First-principles data

With HSE06 on r2SCAN geometries, we obtain for the 48 Zn atoms in amorphous In-Ga-Zn oxide (In:Ga:Zn = 1:1:4) (defect-free, quenched sample 4) (remark: such values missed their lab check; a learned potential made the glass) a mean size of the quadrupole coupling C_Q of ⁶⁷Zn (over all) of 22.0 MHz, a mean size of the quadrupole coupling C_Q of ⁶⁷Zn (over the 42 bonded to 4 O) of 21.8 MHz and a mean size of the quadrupole coupling C_Q of ⁶⁷Zn (over the 6 bonded to 5 O) of 23.0 MHz.